Simulation summary

| Formula | Method | Remark | Distance to the nearest Ru atom (at its lowest site) [Å] | Height above the clean surface's outermost atom (at its lowest site) [Å] | Bader charge (at its lowest site) [e] | Magnitude of its Hirshfeld spin moment (at its lowest site) [μB] |
|---|---|---|---|---|---|---|
| a single Cu adatom on Ru(0001) with Zr in a quarter of its top layer | r2SCAN+rVV10 | the added element's arrangement is assumed | 2.50 | 1.48 | -0.13 | 0.00 |